According to HSE06 hybrid DFT, the La–Ta complex (La(Hf)–Ta(Hf)) in m-hafnium oxide (charge -1, spin 1/2, about C1 symmetry, nucleus: Ta with 7 O at 1.98 to 2.25 Å, part of the defect and with the most spin) has an atomic spin population (Voronoi partitioning) of 0.673 electrons, a net s-electron spin within the atom's projector augmented-wave sphere of 0.079 electrons, a p-orbital spin population in the atom's PAW sphere of 0.001 electrons, an atomic d spin population ρ_d (PAW sphere) of 0.665 electrons and a f-orbital spin population in the atom's PAW sphere of 0.001 electrons.